Crystal	Space group	Functional	Result
IrGa24B7N32	#1	HSE06	enthalpy of formation -0.46 eV per atom
C15 Cr2Nb	#227	r2SCAN	net spin moment 0.00 μB per atom